DD-PBE0 on HSE06 geometries predicts that osmium on the silicon site (OsSi) in alpha-quartz SiO₂ (charge +2, spin 1, about C2 symmetry, nucleus: O with 2 Si at 1.59 to 1.64 Å, 3.52 Å from the atom with the most spin, mean of 2 alike) (remark: the ground state is unsure) has an a_iso(¹⁷O) of -0.50 MHz, an axial component of the ¹⁷O hyperfine tensor, (A∥ − A_iso)/2 of -0.41 MHz, an e²qQ/h for ¹⁷O of -5.32 MHz and an integrated spin magnetization in the atom's Voronoi volume of 0.002 electrons. PBEsol on HSE06 geometries predicts that a complex of silicon on the aluminum site and nitrogen on the oxygen site (SiAl–NO) in sapphire (Al₂O₃) (charge -1, spin 1/2, about C1 symmetry, nucleus: O with 1 Si at 1.76 Å and 3 Al at 1.88 to 2.07 Å, 1.76 Å from the atom with the most spin, mean of 2 alike) (remark: this charge is never the stable one) has an a_iso(¹⁷O) of -110 MHz, an axial component of the ¹⁷O hyperfine tensor, (A∥ − A_iso)/2 of -7.06 MHz and an integrated spin magnetization in the atom's Voronoi volume of 0.056 electrons. r2SCAN on HSE06 geometries predicts that Si on Hf's site next to Ta on Hf's site in monoclinic HfO2 (space group P21/c) (charge 0, spin 1/2, about C1 symmetry, nucleus: O with 1 Si at 1.67 Å and 2 Hf at 2.11 to 2.17 Å, 1.67 Å from the atom with the most spin) (remark: in a test radical the isotropic part was over 25% off the all-electron value) has an a_iso(¹⁷O) of -52.0 MHz and an axial component of the ¹⁷O hyperfine tensor, (A∥ − A_iso)/2 of -9.14 MHz. HSE06 gives nickel on the zirconium site (NiZr) in monoclinic ZrO₂ (space group P2₁/c) (charge -2, spin 1, about C1 symmetry, nucleus: O with 3 Zr at 2.11 to 2.22 Å and 1 Ni at 2.31 Å, 2.31 Å from the atom with the most spin) an a_iso(¹⁷O) of -10.7 MHz, an axial component of the ¹⁷O hyperfine tensor, (A∥ − A_iso)/2 of -2.40 MHz, an e²qQ/h for ¹⁷O of -0.77 MHz, an EFG asymmetry parameter η of 0.45, an integrated spin magnetization in the atom's Voronoi volume of 0.021 electrons and a PAW-sphere s spin population of the atom of 0.002 electrons.